First-principles data

1. RbBiCuBr6 in P1: r²SCAN+rVV10 distance to the next valence band of its spin 0.00 eV
2. triclinic Fe7(HPO4)4(PO4)2 in P-1: r²SCAN+U distance to the next valence band of its spin 0.05 eV, distance to the valence top of the other spin 0.15 eV
3. triclinic lithium indium titanium chloride (LiIn2TiCl6) in P-1: r²SCAN+U distance to the next valence band of its spin 0.53 eV
4. LiTlMnBr4 in I-4: r²SCAN+U+rVV10 distance to the next valence band of its spin 0.29 eV
5. monoclinic LiCu(SO4)F (lithium copper fluorosulfate) in C2/c: r²SCAN distance to the next valence band of its spin 0.01 eV
6. orthorhombic sodium aluminum chromium fluoride (Na2AlCrF8) in Cmmm: r²SCAN+U distance to the next valence band of its spin 0.00 eV, distance to the valence top of the other spin 1.79 eV
7. monoclinic cesium potassium ruthenium fluoride (CsKRuF6) in Cm: r²SCAN distance to the next valence band of its spin 0.72 eV
8. monoclinic thallium strontium protactinium bromide (Tl2SrPaBr8) in P2/m: r²SCAN+rVV10 distance to the next valence band of its spin 1.28 eV, distance to the valence top of the other spin 1.27 eV
9. tetragonal Eu2SiO3Cl2 in I4/m: r²SCAN distance to the next valence band of its spin 0.00 eV
10. tetragonal cesium copper nickel chloride (Cs2CuNiCl6) in I4/mmm: r²SCAN+U+rVV10 distance to the next valence band of its spin 0.19 eV
11. triclinic LiNpO2(PO4) in P-1: r²SCAN distance to the next valence band of its spin 0.00 eV, distance to the valence top of the other spin 0.71 eV
12. trigonal SrCrAtO6 in P312: r²SCAN distance to the next valence band of its spin 0.10 eV
13. NaCaUCl6 in P-31c: r²SCAN+U distance to the next valence band of its spin 0.00 eV
14. monoclinic lithium chromium oxide (Li5CrO4) in P2/m: r²SCAN+U distance to the next valence band of its spin 0.00 eV
15. orthorhombic silver manganese protactinium sulfide (AgMnPaS4) in Imma: r²SCAN distance to the next valence band of its spin 0.00 eV
16. Na3Pu3TeS8 in R-3m: r²SCAN distance to the next valence band of its spin 0.00 eV, distance to the valence top of the other spin 1.11 eV
17. monoclinic NaCu2(SO4)2(OH)·H2O in Cm: r²SCAN distance to the next valence band of its spin 0.28 eV
18. monoclinic potassium lithium neptunium selenide (K2LiNpSe4) in P2/m: r²SCAN+rVV10 distance to the next valence band of its spin 0.00 eV
19. orthorhombic copper indium uranium selenide (CuInUSe3) in Cmcm: r²SCAN+rVV10 distance to the next valence band of its spin 0.19 eV
20. monoclinic lithium cobalt oxide (LiCo2O4) in P2/m: r²SCAN+U distance to the next valence band of its spin 0.30 eV
21. cubic calcium manganese fluoride (CaMnF6) in Fm-3m: r²SCAN+U distance to the next valence band of its spin 0.05 eV
22. rhombohedral bismuth neptunium oxide (Bi6NpO12) in R-3: r²SCAN distance to the next valence band of its spin 0.15 eV, distance to the valence top of the other spin 0.13 eV
23. SrGeRuO5 in C2/c: r²SCAN distance to the next valence band of its spin 0.00 eV
24. monoclinic sodium cobalt manganese oxide (Na3Co2MnO6) in C2/m: r²SCAN+U distance to the next valence band of its spin 1.09 eV